Calculated properties

| Crystal | Space group | System | Theory | Remark | Highest thermodynamically stable charge state [e] | Lower limit of the stable charge states [e] |
|---|---|---|---|---|---|---|
| wurtzite BeO | P63mc | interstitial H | DD-RSH-CAM | this method missed its lab check | 1 | -1 |